Se2 Sn1 Zn1 in R3m, rhombohedral | HSE06@PBE | theoretical band gap 0.75 eV
chalcopyrite NaPN$_{2}$(110) slab, 7.0 Å thick film | HSE06+D3(BJ)-ATM | theoretical band gap 4.31 eV
Ba2 Mg4 Pb1 Sb3 in P$\bar{4}$m2, tetragonal | PW91 | theoretical band gap 0.00 eV
WZ aluminum arsenide(10$\bar{1}$0) slab, 14.0 Å thick film | r²SCAN+D3(BJ) | theoretical band gap 1.83 eV; vs measured: bulk AlAs (F-43m): band gap 2.2 eV (298 K)
KI in Fm-3m | PBEsol | theoretical band gap 3.86 eV; vs measured: band gap 6.3 eV (rocksalt, 80 K, direct, Γ15(3/2)-Γ1 interband threshold, optical absorption)
SiO2 in Cc | HSE06@PBE | theoretical band gap 7.42 eV; vs measured: SiO2 (phase not stated): band gap 9.0 eV (300 K)
ordered Si$_{0.5}$Sn$_{0.5}$(0001) slab in P6$_{3}$/mmc, hexagonal, H-passivated thin film, t = 13.8 Å | HSE06@PBE | theoretical band gap 1.04 eV
2H-aluminum phosphide(11$\bar{2}$0) slab, 9.7 Å thick film | PBE0@PBE | theoretical band gap 3.26 eV; vs measured: bulk AlP (cubic, F-43m): band gap 2.42 eV